Simulation summary

When WCo2 (I4/mmm) is calculated with r2SCAN, the mass density is 13.47 g cm⁻³, the energy above the convex hull of competing phases is 142 meV atom⁻¹, the cohesion energy is 5.66 eV per atom and the density of states at the Fermi level is 0.25 per eV per atom.
We ran r2SCAN on the (021) surface of InO (Pbca) and found that its specific surface energy is 0.93 J m⁻².
We ran HSE06 on CsCuPTeSe2 (P21/c) and found that its lattice contribution to the a-axis thermal conductivity at 300 K (HSE06 + BTE) is 0.37 W m⁻¹ K⁻¹, its lattice thermal conductivity along the b axis at 300 K from the Boltzmann transport equation with HSE06 is 0.30 W m⁻¹ K⁻¹, its c-axis κl at T = 300 K obtained by solving the BTE at the HSE06 level is 0.58 W m⁻¹ K⁻¹, its HSE06 BTE mean free path Λ50 at 50% thermal conductivity accumulation at 300 K is 10.4 nm, its HSE06-BTE average κ_lat at 300 K with no isotope scattering is 0.36 W m⁻¹ K⁻¹ and its relative contribution of four-phonon processes to the scattering of heat-carrying modes at 300 K, from the Boltzmann transport equation with HSE06 is 19.0 %.
When Sc2Os3Ge (R-3m) is calculated with r2SCAN (remark: the magnetic order is undecided), the magnetic moment per atom is 0.23 μB per atom.
When cation-ordered orthorhombic ZnTiN2 is calculated with r2SCAN, at 0 K, by one route, the spontaneous electric polarisation (Ps) is 123.1 μC/cm².
When HgZn4Si5As10 (C2) is calculated with r2SCANh (remark: without LO-TO splitting), the highest phonon wavenumber at q = 0 (without LO–TO splitting) is 414 cm⁻¹.
We ran G0W0 with the Bethe-Salpeter equation (from r2SCAN) on PdRe2O8 (P-4) and found that its calculated optical bandgap at the G0W0/BSE level is 1.88 eV, its lowest G₀W₀-BSE excitation energy at Q = 0 is 1.90 eV and its binding energy of the lowest-lying singlet exciton with one-shot GW energies is 1.70 eV.
When Fe2BeAs2 (P21/m) is calculated with r2SCAN, the shear modulus is 44 GPa and the Young's modulus E is 112 GPa.
We ran r2SCAN+U on brannerite-type MgV2O6 and found that its calculated minimum direct energy gap is 3.03 eV.
We ran r2SCAN on Sc3TcC4 (Immm) and found that its calculated electronic band gap is 0.00 eV.
When the (120) surface of In4GaN5 (I-4) is calculated with r2SCAN+rVV10, the IP is 5.46 eV.
When Sc2TeO6 (P42/mnm) (temperature: 300) is calculated with r2SCAN, the maximum directional lattice thermal conductivity at 300 K from the Boltzmann transport equation with r2SCAN is 18.67 W m⁻¹ K⁻¹, the r2SCAN-BTE orientationally averaged lattice thermal conductivity at 300 K in the isotopically pure limit is 18.54 W m⁻¹ K⁻¹, the relative weight of four-phonon processes in the scattering of heat-conducting phonons at 300 K (r2SCAN Boltzmann transport) is 3.3 %, the phonon mean-free-path at a normalised accumulated thermal conductivity of 0.5 at 300 K (Peierls–Boltzmann equation, r²SCAN) is 70.4 nm, the a-axis lattice thermal conductivity at 300 K (r2SCAN, phonon BTE) is 18.07 W m⁻¹ K⁻¹ and the b-axis lattice thermal conductivity at 300 K from the Boltzmann transport equation with r2SCAN is 18.07 W m⁻¹ K⁻¹.
When CaN4 (Pnma) is calculated with r2SCAN, the bulk modulus B0 is 58 GPa.
When the (102) facet of MgGa2Se4 (I-4) is calculated with r2SCAN+rVV10, the specific surface energy is 0.67 J m⁻².
When CsInWO4BrCl (P-1) is calculated with HSE06, the calculated electronic band gap is 4.69 eV.
When Cs4Te3S3 (P1) is calculated with r2SCAN+rVV10, the cell volume per atom is 38.0 A^3/atom.